DFT results

a Si vacancy near the interface of HfO2/SiO2 on Si(110), 2.7 Å into the Si from interface 4, the lower (110) face of Si against SiO2, at a site bonded to 4 Si | HSE06 (remark: one site in one model; a nearby site is lower; a lower state of another sort isn't counted; this method missed its lab check) | vertical level above valence band of Si (charge 0 to -1) 0.86 eV | relaxation energy after the vertical transition (charge 0 to -1) 0.19 eV | vertical level above valence band of Si (charge -1 to 0) 0.50 eV | relaxation energy after the vertical transition (charge -1 to 0) 0.16 eV | mass-weighted displacement ΔQ between the charge states (0/-1) 2.4 amu^½ Å
Si vacancy defect near the (111) Si/SiO2 interface, 1.9 Å into Si from interface 1, 4-fold Si-coordinated site | HSE06 (remark: one site in one model; a nearby site is lower; a lower state of another sort isn't counted; this method missed its lab check) | vertical level above valence band of Si (charge +1 to 0) 0.57 eV | relaxation energy after the vertical transition (charge +1 to 0) 0.40 eV | mass-weighted displacement ΔQ between the charge states (+1/0) 5.9 amu^½ Å
an O vacancy near the interface of Hf0.5Zr0.5O2/SiO2 on Si(001), 0.2 Å into the Si from interface 4, the lower (001) face of Si against SiO2, at a site bonded to 2 Si | HSE06 (remark: one site in one model; one charge is only metastable; this method missed its lab check) | vertical level above valence band of Si (charge -2 to -1) 0.82 eV | relaxation energy after the vertical transition (charge -2 to -1) 0.48 eV | mass-weighted displacement ΔQ between the charge states (-1/-2) 3.4 amu^½ Å
H_i in the interfacial region of HfO2 on Si(001), 0.1 Å into the amorphous HfO2 from interface 2, the lower (001) face of Si against HfO2, bonded to 1 O at charge +1, bonded to 1 H at charge -1 | HSE06 (remark: one site in one model; one charge is only metastable; its rebonding leaves an atom further out short of a bond; its depth differs with its charge; this method missed its lab check; includes rebonding) | vertical level above valence band of Si (charge 0 to +1) -0.07 eV | relaxation energy after the vertical transition (charge 0 to +1) 1.59 eV | mass-weighted displacement ΔQ between the charge states (+1/0) 10.5 amu^½ Å